DFT results

[r2SCAN meta-GGA] NaSrBiF₆ (P3, No. 143): formation energy from the elements = -3.27 eV per atom
[r2SCAN meta-GGA] CaAg₂GeS₄ (I222, No. 23): total magnetic moment per atom = 0.00 μ_B/atom
[r²SCAN+rVV10] Pb₂MnTe₂I₂ (R3̄m, No. 166): V/N = 34.3 Å3/atom
[r2SCAN meta-GGA] RbNaMn₂P₂ (P4mm, No. 99): density ρ = 3.36 g/cm3, formation energy with respect to competing phases = 15 meV per atom, atomization energy per atom = 3.17 eV per atom
[DD-r²SCANH] alpha-LiNH₂: minimum direct energy gap less the fundamental gap with the dielectric-dependent hybrid DD-r²SCANH = 0.19 eV
[r²SCAN+rVV10] SrPb₃S₄ (Pm3̄m, No. 221): formation energy from the elements = -1.13 eV per atom
[r2SCAN meta-GGA] Ir₂SbAsTe₂ (Pc, No. 7): formation energy from the elements = -0.47 eV per atom
[HSE06 hybrid DFT] GdU₂O₅F (Imm2, No. 44): formation energy from the elements = -3.82 eV per atom
[r2SCAN meta-GGA] half-Heusler VCoSn: density ρ = 7.94 g/cm3, formation energy with respect to competing phases = 11 meV per atom, atomization energy per atom = 4.31 eV per atom
[r²SCAN+U] WF₃ (R32, No. 155): largest atomic magnetic moment = 1.50 Bohr magnetons, magnetisation μ_0M = 0.00 T, energetic preference for ferromagnetism over the lowest-lying alternative ordering = -40 meV per magnetic atom
[r2SCAN meta-GGA] GdCo₂Be₂ (I4/mmm, No. 139): shear modulus G = 52 GPa, E-modulus = 134 GPa
[r2SCAN meta-GGA] K3MnO3Br (P63/m): total magnetic moment per atom = 0.00 μ_B/atom
[r2SCAN meta-GGA] skutterudite CaFe₄P₁₂: V/N = 13.9 Å3/atom
[DFT (PBE)] KCrVF₆ (F4̄3m, No. 216): density ρ = 3.31 g/cm3, atomization energy per atom = 4.59 eV per atom
[HSE06 hybrid DFT] CuFe₂AuTe₄ (I4̄2m, No. 121): computed E_g (direct) = 1.26 eV
[r2SCAN meta-GGA] LuThTaO6 (P-1): formation energy from the elements = -3.71 eV per atom
[r2SCAN meta-GGA] K₃Cr₄S₈ (R3̄m, No. 166): density ρ = 3.13 g/cm3, formation energy with respect to competing phases = 154 meV per atom, atomization energy per atom = 3.72 eV per atom, D(E_F) = 0.37 per eV per atom
[r2SCAN meta-GGA] Th3SnN (Pm-3m): incompressibility = 103 GPa
[r²SCAN+rVV10] Cs₂NiI₆ (Fm3̄m, No. 225): largest atomic magnetic moment = 1.00 Bohr magnetons, magnetisation μ_0M = 0.07 T
[r²SCAN+U] AgCd₂Ti₂F₁₄ (P2₁, No. 4): computed E_g (direct) = 0.91 eV
[r2SCAN meta-GGA] 1T-MnSe₂ (remark: the magnetic order is undecided): total magnetic moment per atom = 1.00 μ_B/atom; vs measured: MnSe2 (P-3m1): saturation moment per atom = 1.3 μB (monolayer, film, approximate, MBE-grown on GaSe-seeded GaAs)
[PBEsol+DMFT at 600 K with a fixed double counting, paramagnetic] MnCoIrGe (F4̄3m, No. 216), double counting: fixed, kelvin: 600: E_g (DMFT, paramagnetic) = 0.0 eV, largest long-lived local moment along one axis in paramagnetic DMFT = 3.6 Bohr magnetons, maximum DMFT instantaneous local moment √⟨m_z²⟩ = 3.74 Bohr magnetons
[r2SCAN meta-GGA] W₂Be₂C₃ (P6₃/mmc, No. 194): density ρ = 11.46 g/cm3, formation energy with respect to competing phases = 11 meV per atom, atomization energy per atom = 6.84 eV per atom, D(E_F) = 0.07 per eV per atom
[r²SCAN linear response] Sr3Os2Tc2O12 (C2), transition: Curie: θ_CW (linear response) = -873 K, width of the magnon spectrum calculated by linear response = 288 meV